Zn on Si's site near the interface of amorphous SiO2 on amorphous InGaZnO4 (model 2), 1.6 Å into the amorphous SiO2 from interface 2, at a site bonded to 4 O; DFT-r2SCAN (remark: one site in one model; shallow levels aren't counted; includes a wider rearrangement of the stack); lowest-formation-energy charge state with the Fermi level at the valence band edge of amorphous InGaZnO4: 1 e; stable charge state with the Fermi level at the conduction band minimum of a-InGaZnO4: -2 e
Mg_Ga with added H near the a-HfO2/a-InGaZnO4 interface, 3.1 Å into the a-InGaZnO4 from interface 1; DFT-HSE06 (remark: one site in one model; shallow levels aren't counted; its depth differs with its charge); lowest-formation-energy charge state with the Fermi level at the valence band edge of amorphous InGaZnO4: 2 e; stable charge state with the Fermi level at the conduction band minimum of a-InGaZnO4: 0.00 e